Calculated properties

BiInSe3 in Pnma, (100) surface, 4.9 Å film by HSE06 => calculated minimum direct band gap 1.566 eV
Ga₄N₃As(010) surface in Cm, film thickness 6.7 Å by HSE06 => calculated minimum direct band gap 1.951 eV
In₂TeSe in P3̄m1, 2D form, layer number N = 1 by GW (G0W0 from r²SCAN) => calculated minimum direct band gap 2.594 eV
Cd₂SnS₂Se in P3m1 by HISS => calculated minimum direct band gap 1.639 eV
ScTlGeCl₆, slab model of the (112̄0) surface, thickness t ≈ 10 Å (ordered-cell indices) by vdW-DF3-opt2 => calculated minimum direct band gap 3.024 eV
BaPbHgO₂Br₂ in Cm by HISS+SOC => calculated minimum direct band gap 4.119 eV
Cd₂Hg₂SSe₃(112̄0) surface in P3m1, film thickness 6.4 Å by HISS => calculated minimum direct band gap 2.610 eV
Li₂O, slab model of the (311) surface, thickness t ≈ 14 Å by HSEsol => calculated minimum direct band gap 4.214 eV